Simulation summary

ωB97M-V//ωB97X-D3(BJ) gives gaseous HfCl3(NMe2) (name: trichloro(dimethylamido)hafnium) a Hf 5d share of the extra electron's orbital in the relaxed anion of 63 %, a Hf 6s share of the extra electron's orbital in the relaxed anion of 19 %, a Cl 3p share of the extra electron's orbital in the relaxed anion of 8 %, a share of the extra electron's orbital in the relaxed anion that lies outside the free atoms' occupied shells of 8 % and a root-mean-square radius of the extra electron's orbital in the relaxed anion of 1.8 Å.
ωB97M-V//ωB97X-D3(BJ) gives gaseous HfCpH (name: (cyclopentadienyl)hydridohafnium) a Hf 5d share of the extra electron's orbital in the relaxed anion of 76 %, a C 2p share of the extra electron's orbital in the relaxed anion of 12 %, a Hf 6s share of the extra electron's orbital in the relaxed anion of 8 % and a root-mean-square radius of the extra electron's orbital in the relaxed anion of 1.8 Å.
ωB97M-V//ωB97X-D3(BJ) predicts that gaseous HfCl(NH2)2 (name: diamidochlorohafnium) has a Hf 5d share of the extra electron's orbital in the relaxed anion of 44 %, a Hf 6s share of the extra electron's orbital in the relaxed anion of 43 %, a share of the extra electron's orbital in the relaxed anion that lies outside the free atoms' occupied shells of 9 % and a root-mean-square radius of the extra electron's orbital in the relaxed anion of 2.4 Å.
ωB97M-V//ωB97X-D3(BJ) gives gaseous HfCpBr (name: bromo(cyclopentadienyl)hafnium) a Hf 5d share of the extra electron's orbital in the relaxed anion of 75 %, a C 2p share of the extra electron's orbital in the relaxed anion of 12 %, a Hf 6s share of the extra electron's orbital in the relaxed anion of 9 %, a share of the extra electron's orbital in the relaxed anion that lies outside the free atoms' occupied shells of 5 % and a root-mean-square radius of the extra electron's orbital in the relaxed anion of 1.8 Å.
ωB97M-V//ωB97X-D3(BJ) predicts that gaseous HfCp2F2 (name: bis(cyclopentadienyl)difluorohafnium) (remark: more diffuse functions might bind the anion more; the ion is at best metastable) has a Hf 5d share of the extra electron's orbital in the relaxed anion of 43 %, a C 2p share of the extra electron's orbital in the relaxed anion of 37 %, a F 2p share of the extra electron's orbital in the relaxed anion of 7 %, a share of the extra electron's orbital in the relaxed anion that lies outside the free atoms' occupied shells of 9 % and a root-mean-square radius of the extra electron's orbital in the relaxed anion of 2.1 Å.
ωB97M-V//ωB97X-D3(BJ) gives gaseous Hf(NCO)3 (name: tris(isocyanato)hafnium) a Hf 5d share of the extra electron's orbital in the relaxed anion of 50 %, a Hf 6s share of the extra electron's orbital in the relaxed anion of 44 %, a share of the extra electron's orbital in the relaxed anion that lies outside the free atoms' occupied shells of 5 % and a root-mean-square radius of the extra electron's orbital in the relaxed anion of 2.0 Å.
ωB97M-V//ωB97X-D3(BJ) gives gaseous Hf(OMe)4 (name: tetramethoxohafnium) (remark: the ion is at best metastable) a Hf 5d share of the extra electron's orbital in the relaxed anion of 48 %, a Hf 6s share of the extra electron's orbital in the relaxed anion of 35 %, a O 2p share of the extra electron's orbital in the relaxed anion of 5 %, a share of the extra electron's orbital in the relaxed anion that lies outside the free atoms' occupied shells of 9 % and a root-mean-square radius of the extra electron's orbital in the relaxed anion of 2.1 Å.
ωB97M-V//ωB97X-D3(BJ) predicts that gaseous Hf(NMe2)2(OMe) (name: bis(dimethylamido)(methoxo)hafnium) has a Hf 5d share of the extra electron's orbital in the relaxed anion of 43 %, a Hf 6s share of the extra electron's orbital in the relaxed anion of 42 %, a share of the extra electron's orbital in the relaxed anion that lies outside the free atoms' occupied shells of 8 % and a root-mean-square radius of the extra electron's orbital in the relaxed anion of 2.5 Å.
ωB97M-V//ωB97X-D3(BJ) predicts that gaseous HfI (name: hafnium monoiodide) has a Hf 5d share of the extra electron's orbital in the relaxed anion of 87 %, a share of the extra electron's orbital in the relaxed anion that lies outside the free atoms' occupied shells of 9 % and a root-mean-square radius of the extra electron's orbital in the relaxed anion of 1.7 Å.
ωB97M-V//ωB97X-D3(BJ) predicts that gaseous Hf(NMe2)3 (name: tris(dimethylamido)hafnium) (remark: more diffuse functions might bind the anion more) has a Hf 5d share of the extra electron's orbital in the relaxed anion of 50 %, a Hf 6s share of the extra electron's orbital in the relaxed anion of 36 %, a share of the extra electron's orbital in the relaxed anion that lies outside the free atoms' occupied shells of 7 % and a root-mean-square radius of the extra electron's orbital in the relaxed anion of 2.5 Å.
ωB97M-V//ωB97X-D3(BJ) predicts that gaseous HfCl2(OtBu) (name: (tert-butoxo)dichlorohafnium) has a Hf 5d share of the extra electron's orbital in the relaxed anion of 48 %, a Hf 6s share of the extra electron's orbital in the relaxed anion of 44 %, a share of the extra electron's orbital in the relaxed anion that lies outside the free atoms' occupied shells of 7 % and a root-mean-square radius of the extra electron's orbital in the relaxed anion of 2.1 Å.
ωB97M-V//ωB97X-D3(BJ) predicts that gaseous Hf(OMe)2 (name: dimethoxohafnium) has a Hf 5d share of the extra electron's orbital in the relaxed anion of 97 % and a root-mean-square radius of the extra electron's orbital in the relaxed anion of 1.6 Å.
ωB97M-V//ωB97X-D3(BJ) predicts that gaseous HfPhCl3 (name: trichloro(phenyl)hafnium) has a Hf 5d share of the extra electron's orbital in the relaxed anion of 63 %, a Hf 6s share of the extra electron's orbital in the relaxed anion of 14 %, a C 2p share of the extra electron's orbital in the relaxed anion of 7 %, a Cl 3p share of the extra electron's orbital in the relaxed anion of 7 %, a share of the extra electron's orbital in the relaxed anion that lies outside the free atoms' occupied shells of 9 % and a root-mean-square radius of the extra electron's orbital in the relaxed anion of 1.9 Å.
ωB97M-V//ωB97X-D3(BJ) predicts that gaseous HfH2F2 (name: difluorodihydridohafnium) has a Hf 5d share of the extra electron's orbital in the relaxed anion of 73 %, a Hf 6s share of the extra electron's orbital in the relaxed anion of 14 %, a share of the extra electron's orbital in the relaxed anion that lies outside the free atoms' occupied shells of 11 % and a root-mean-square radius of the extra electron's orbital in the relaxed anion of 1.8 Å.